Computed values

The (331) surface of PdIn2 in Fm-3m was studied in r²SCAN+rVV10, where its surface energy per unit area equals 1.13 J/m^2.

Within r²SCAN+rVV10, the (100) surface of RhSbAs in P21/c is found to have a surface energy per unit area of 1.30 J/m^2.

Within r²SCAN, the sarcopside Fe3P2O8(102) surface is found to have a surface energy per unit area of 0.61 J/m^2.

Within r²SCAN, the SnSc3(20-21) surface in No. 194 is found to have a surface energy per unit area of 1.16 J/m^2.

Within r²SCAN, the (103) surface of Mn4FeAl5 in P4/mmm is found to have a surface energy per unit area of 1.72 J/m^2.

Within r²SCAN, the CdAuCa(101) surface in No. 62 is found to have a surface energy per unit area of 0.81 J/m^2.

the Zr7LaSr8O24(20-3) surface in No. 2 was studied in r²SCAN, where its surface energy per unit area equals 1.10 J/m^2.

Within r²SCAN+rVV10, the BaLi2GeO4(101) surface in No. 121 (remark: may be polar) is found to have a surface energy per unit area of 1.68 J/m^2.